When F on O's site in amorphous Ga2O3 (at an O site originally bonded to Ga at 1.82 Å, Ga at 1.91 Å, Ga at 1.95 Å) is calculated with DD-PBE0 (remark: a learned potential made the glass; not checked against measurements; one site in one model), the Fermi level, counted upwards from the conduction band minimum, at which the ion takes two electrons and parts into a neutral O vacancy and a distant ion (charge +1) is -0.33 eV.
We ran LAK on r2SCAN geometries on an In atom (bonded to 5 O at 2.11 to 2.17 Å) in non-crystalline In–Ga–Zn oxide with [In]:[Ga]:[Zn] = 10:1:1 (quenched structure 6, no defects) (remark: such values missed their lab check, which had only other elements; a learned potential made the glass) and found that its C_Q(¹¹⁵In) is 248 MHz.
When the reaction Si2Cl6(g) → SiCl3* + SiCl3* (dissociative adsorption; the two halves go to opposite ends of two neighbouring dimers) at whichever two nearby dimer atoms give the lowest path (bare Ge and bare Ge) on clean Ge(001)-2×1 (2.56 nm² cell) is calculated with r2SCAN+rVV10, the change in zero-point energy from the separated reactants to the product is 0.01 eV.
When H interstitial in amorphous In-Si-Zn-O (In:Si:Zn = 3:1:2) (145-atom cell, configuration 4, Fermi energy at the conduction band edge, ½H2 reference) is calculated with HSE06 (remark: a learned potential made the glass; not checked against measurements; includes a lasting rearrangement of the glass), the formation energy of a hydroxyl with two nearby trapped electrons at the most stable site in charge state -1 is 0.05 eV.
When the (Zr_La + F_O) complex in hexagonal La2O3 (charge -1, spin 1/2, on the O site with 6 La at a mean 2.73 Å, about C1 symmetry, nucleus: La with 6 O at 2.35 to 2.93 Å and 1 F at 2.77 Å, with the most spin) is calculated with DD-PBE0 on HSE06 geometries (remark: the cell is far too small for this state; the isotropic part lacks core polarization), the ¹³⁹La Fermi contact hyperfine coupling is 30.8 MHz and the lanthanum-139 axial hyperfine parameter b (with A∥ = a + 2b) is 8.48 MHz.
We ran r2SCAN on migration of the bromine interstitial in TaN (space group P-6m2, No. 187) (kick-out geometry at rest (Br replaces N, which is ejected), at the highest saddle point of 3D diffusion, nearest neighbours 5 N + 5 Ta, N and Ta host atoms relaxed off their sites) and found that its energy ħω of the lower of the two Br modes transverse to the diffusion path (frozen lattice) is 40 meV and its vibrational quantum of Br for the higher of two modes orthogonal to the reaction coordinate (rigid host) is 45 meV.
We ran HSE06 on a W_In center in InGaZnO4 (space group P2/m, No. 10) (Ga and Zn ordered in rows, charge +2, spin 1/2, on the In site with 6 O at a mean 2.19 Å, about Ci symmetry, nucleus: In with 6 O at 2.13 to 2.30 Å, 3.34 Å from the atom with the most spin, mean of 2 alike) (remark: sensitive to the k-mesh; the isotropic part lacks core polarization) and found that its smallest-magnitude principal value of the ¹¹⁵In hyperfine tensor is 39.0 MHz, its A(¹¹⁵In) principal value (second largest in magnitude) is 39.3 MHz and its ¹¹⁵In hyperfine A-tensor eigenvalue with the largest absolute value is 41.1 MHz.
We ran B3LYP-D4/C-PCM with no outer waters on aqueous [TeO(H3SiO4)2(OH)3]⁻ (octahedral, singlet, ligand bound by 2 O, protonated at O ×6; ligand, in any protonation state: silicate) and found that its maximum harmonic vibrational wavenumber is 3817 cm-1.
When the (C_i + Ti_Si) complex in 4H-SiC (lowest-energy structure taken separately for each charge) is calculated with DD-r2SCAN (remark: not checked against measurements), the (−/0) CTL above the VBM is 2.32 eV, the shift per unit pressure of the (0/-1) defect level measured from the valence band edge, ET − EV is 12 meV/GPa and the d[EC − ε(0/-1)]/dP is -9 meV/GPa.
When the (Zr_Hf + Si_Hf) complex in monoclinic HfO2 (space group P2_1/c, No. 14) (charge +1, spin 1/2, about C1 symmetry, nucleus: Zr with 7 O at 2.01 to 2.52 Å, part of the defect, 4.1 Å from the atom with the most spin) is calculated with DD-PBE0 on HSE06 geometries, the quadrupolar coupling constant of ⁹¹Zr is -64.5 MHz and the net unpaired spin inside the atomic Voronoi polyhedron is 0.000 electrons.
We ran HSE06 on a Rh_B center in cubic BAs (remark: less sure for a partly filled d or f shell) and found that its (0/+) CTL above the VBM is 0.60 eV, its (0/+) CTL below the CBM is 1.22 eV, its (−/0) CTL above the VBM is 1.47 eV and its (−/0) CTL below the CBM is 0.36 eV.
We ran HISS on the (O_N + Li_Ga) complex in GaN (spin magnetic moments of 2 and 1 μB in charge states +1 and 0, respectively) (remark: such barriers missed their lab check, and real ones can be far lower) and found that its nonradiative electron capture barrier in the Marcus approximation, charge state +1 before capture is 1.99 eV, its classical h⁺ capture barrier (CCD curve crossing, q_initial = 0) is 0.02 eV and its Marcus activation energy for hole capture by the defect in charge state 0 is 0.03 eV.
We ran HSE06-D3(BJ)//r2SCAN+rVV10 on the reaction Zr* + 4 F* + 3 Si(CH3)3(OCH3)(g) → Zr vacancy + ZrF(OCH3)3(g) + 3 SiF(CH3)3(g) at a top Zr atom (originally bonded to 6 F; already out on the surface, 6.4 Å from its lattice site) on fluorinated monoclinic ZrO2(-111), with 18.0 F per nm² (in a rebuilt form of the surface, 1.33 nm² cell) (remark: r2SCAN+rVV10 missed its lab check on which materials etch; the surface has many rebuilt forms, and lower ones may exist; the surface is metastable, as it has a lower form) and found that its overall reaction energy per removed atom is 2.14 eV.
We ran r2SCAN+rVV10 on layered hexagonal (held flat) ZnS with Mg on 25% of the cation sites (stress-free, one quasi-random Zn36Mg12S48 cell) and found that its mean net Bader charge of Zn is 1.01 e, its mean net Bader charge of Mg is 1.69 e and its mean net Bader charge of S is -1.18 e.
We ran rev-vdW-DF2 on an ordered monolayer of the phosphonic acid C18H39O3P (R-PO(OH)2 → RPO3H* + ½ H2, R = octadecyl) on tetragonal W2N of β-Mo2N type, bare (001) surface (coverage 3.64 molecules nm⁻², 2 per surface cell) (remark: not checked against measurements; the uncoated surface has a lower, rebuilt form) and found that its grafting energy per molecule from the vapour onto the ungrafted surface (favourable when negative) is -4.90 eV and its energy change per unit area on reaction of the gas with the uncoated surface (negative if energy is released) is -17.9 eV/nm².
We ran r2SCAN+rVV10 on sulfur-substituted monoclinic ZrO2, space group P21/c, with S on 1.56% of anion sites (fully relaxed Zr32O63S supercell) and found that its mean strain-clamped static permittivity, electronic plus ionic is 20.6, its smallest principal value of εr^S (static) is 16.8, its middle eigenvalue of the static dielectric tensor at fixed strain is 21.5 and its largest principal static relative permittivity ε^S is 23.6.
When the recoil ejection of AlBr from the surface of initially clean Al(110) surface with Br at a coverage of 4.4 × 10¹⁴ cm⁻² (single trajectory, E_recoil = 2.917 eV, whole-group kick of AlBr (shared ligands counted) outward along the surface normal, 7 Al-Al + 1 Br-Al anchoring bonds, Al depth 2.40 Å below the highest atom, 0.90 nm² cell at 0 K) is calculated with r2SCAN molecular dynamics, the sphere-integrated magnetic moment on the AlBr fragment after 280.56 fs is 0.00 μB.
We ran rev-vdW-DF2//r2SCAN+rVV10 on the reaction O-Sn(NMe2)(OH)2* + H2O → O-Sn(OH)3* + HNMe2 (co-reactant's ligand exchange; following O-H* + Sn(NMe2)4 → O-Sn(NMe2)3* + HNMe2 and then O-Sn(NMe2)3* + H2O → O-Sn(NMe2)2(OH)* + HNMe2 and then O-Sn(NMe2)2(OH)* + H2O → O-Sn(NMe2)(OH)2* + HNMe2; the grafted Sn is bonded to one O of the surface) on α-cristobalite SiO2(101) with 4.9 single silanols per nm² (1.63 nm² cell) (remark: r2SCAN+rVV10 missed its lab check on barriers) and found that its activation energy from the adsorbed state is 0.18 eV, its transition state energy ETS referenced to the non-interacting reactants is -0.47 eV, its Ea,rev (from adsorbed products) is 0.77 eV and its overall barrier height including desorption, max(Ej − Ei) over all states i and later states j is 1.20 eV.
When attack by two HF(aq) on the SiN_x model cluster SiH(OH)2-NHSiH3 with rupture of the Si–N bond (associative mechanism, 3 additional explicit waters, preformed etchant complex at 1 mol/L) is calculated with ωB97M-V/C-PCM//B3LYP-D4 (remark: this method missed its lab check; in ωB97M-V/SMD it lies below a neighboring minimum, so is no barrier from that side), the Gibbs free energy of TS2 (Si–N bond cleavage) relative to the separated reactants at 25 °C is -16.6 kJ mol⁻¹.
When an In atom (bonded to 5 O; 3.43 Å from the defect) at an O vacancy holding one H (charge -1; as H on metal; the missing O was bonded to 2 In and 1 Zn; nearest metals In at 1.4 Å, In at 2.0 Å, Zn at 3.1 Å, Zn at 3.2 Å and In at 3.7 Å) in amorphous InZnO_x (In/Zn = 2/1) is calculated with HSE06 on r2SCAN geometries (remark: such values missed their lab check, which had only other elements; a learned potential made the glass; metals trap two of the electrons, and in HSE06 such forms are almost never as stable as charge +1; includes a lasting rearrangement of the glass; the sign means little, as η is near 1), the C_Q(¹¹⁵In) is -221 MHz.
We ran PBEsol on rescaled r2SCAN geometries on the Cu_Mo–Cu_Mo defect pair in Mo (space group Im-3m, No. 229) (108-site supercell, pair separation 3.24 Å, lattice-site separation 3.15 Å, 4 common host neighbors) (remark: the same calculation in r2SCAN missed its lab check on indium's pairs in Cu and Ag) and found that its binding energy (positive for attraction) is 0.000 eV.
When an ordered monolayer of the phosphonic acid C12H27O3P (R-PO(OH)2 → RPO3H* + ½ H2, R = dodecyl) on bare (0001)-oriented rhenium surface (coverage 4.36 molecules nm⁻², 2 per surface cell) is calculated with optB88-vdW on rev-vdW-DF2 geometries (remark: not checked against measurements; noisy by about 0.05 eV), the bare-substrate work function is 5.26 eV.
When an O atom (bonded to 3 In and 1 Ga; 2.97 Å from the defect) at an O vacancy holding one H (charge -1; as H on metal; the missing O was bonded to 2 In and 2 Ga; nearest metals Ga at 1.8 Å, In at 2.3 Å, In at 2.6 Å, Ga at 3.4 Å and Ga at 3.5 Å) in amorphous In-Ga oxide (In:Ga = 3:1) is calculated with LAK on r2SCAN geometries (remark: such values missed their lab check; a learned potential made the glass; the structure isn't a minimum in HSE06; it may ionize in a larger cell; metals trap two of the electrons, and in HSE06 such forms are almost never as stable as charge +1; includes a lasting rearrangement of the glass; the sign means little, as η is near 1), the NQCC C_Q for ¹⁷O is -2.92 MHz.
We ran harmonic transition-state theory on RPBE//rev-vdW-DF2 on the reaction hfac* → CHC(CF3)O* + CF3CO* on Ir(100) (hfac: hexafluoroacetylacetonate) and found that its log10 kf(200 °C) in s⁻¹ is 8.1, its log10 kf(300 °C) in s⁻¹ is 9.0, its log10 kf(400 °C) in s⁻¹ is 9.6 and its log10(k_rev/s⁻¹) at 300 °C, per site at unit coverages is 2.9.
We ran RPBE//r2SCAN+rVV10 on the reaction H2S(g) → S(surface) + H2(g) on surface formed by adsorbing 3.5 S per nm² on clean NiSi(010) (Miller indices in the Pnma cell whose shortest axis is b) (surface unit cell of 1.13 nm²) (remark: not checked against measurements; a rebuilt layer, which a real surface needn't reach; the starting surface has a lower form) and found that its coverage-averaged reaction energy, 0 → this coverage is -1.37 eV.
When the gas-phase dissociation MoO2Cl2(thf) → MoO2Cl(thf) + Cl (thf: tetrahydrofuran) is calculated with ωB97M-V//ωB97X-D3(BJ) (remark: not checked against measurements), the dissociation energy at 0 K is 3.26 eV.
When the (Se_Si + Se_Si) complex in Si (lowest-energy structure taken separately for each charge) is calculated with r2SCAN, the relaxation volume of the defect with charge 0 is 9.0 Å3, the rate of change of formation energy with (001) in-plane biaxial tensile strain at charge 0 is -69 meV/%, the lowest slope of formation energy vs. tensile strain among defect orientations, uniaxial stress along [110], charge 0 is -47 meV/% and the strain sensitivity of the defect formation energy under [110] uniaxial tensile stress, signed maximum over orientations (q = 0) is -17 meV/%.
When HF2⁻(aq) cleavage of the Si-B linkage in SiF3-BH3⁻, a cluster representing boron-doped silicon (plus 3 explicit H2O, etchant conc. 1 M, proceeding associatively) is calculated with LC-ωPBE-D3(BJ)/SMD//B3LYP-D4 (remark: this method missed its lab check; continuum solvation is poor at so high a charge), the Gibbs energy change ΔG for forming the prereaction complex from the separated reactants at 25 °C is 39.4 kJ mol⁻¹, the G_rel of the Si–F bond-forming, H-transfer transition state TS1 (25 °C, zero at separated reactants) is 75.4 kJ mol⁻¹, the G(first intermediate, adduct) − G(separated reactants) at 25 °C is 70.3 kJ mol⁻¹, the TS2 free energy referenced to the free reactants (H-transfer step, T = 25 °C) is 109.3 kJ mol⁻¹, the free energy of intermediate 2 (an adduct) with respect to the isolated reactants at 25 °C is 13.0 kJ mol⁻¹ and the G_rel of the 3rd TS (Si-B bond-breaking step, T = 25 °C, zero at isolated reactants) is 51.2 kJ mol⁻¹.
When atomic I adsorbed on Co/Si-terminated CoSi(100) precovered with 5.1 I per nm² (1.17 nm² surface supercell) is calculated with RPBE//rev-vdW-DF2 (remark: the same calculation in rev-vdW-DF2 missed its lab check on clean surfaces; the layer rearranges into a higher form than its reference, and a lower one may exist; the search may have missed a lower arrangement of the layer), the surface binding energy of the adsorbate, Eb (negative if bound) is -0.44 eV and the shift in adsorption energy vs. the clean surface (positive if weaker) is 1.75 eV.
When the gas-phase addition MoOCl4 + HCOOH → Mo(HCOO)(OH)Cl4 is calculated with ωB97X-D3(BJ) (remark: a species has a lower, rearranged form), the entropy of reaction at 298 K and 1 bar is -150.1 J/(mol K) and the zero-point vibrational energy contribution to the heat of reaction is -0.3 kJ mol⁻¹.
When the conversion of adsorbed Al(CH3)2 and adsorbed Ti(CH3)Cl3 into adsorbed Al(CH3)2Cl and adsorbed Ti(CH3)Cl2 on Al-terminated Al3Ti(110) is calculated with r2SCAN+rVV10//rev-vdW-DF2 (remark: this method puts whole depositions too far uphill; an adsorbate has partly split; may include the slab's own magnetism), the surface reaction energy ΔE, each adsorbate in its own cell is 0.40 eV.
When P42/nmc tetragonal ZrO2:(V,N), V on 6.25% of cation sites, N on 3.12% of anion sites (fully relaxed, single Zr30V2O62N2 SQS) is calculated with r2SCAN (remark: the same calculation in r2SCAN+rVV10 missed its lab check), the mean strain-clamped static permittivity, electronic plus ionic is 49.1, the smallest principal value of εr^S (static) is 20.0, the middle eigenvalue of the static dielectric tensor at fixed strain is 59.8 and the largest principal static relative permittivity ε^S is 67.3.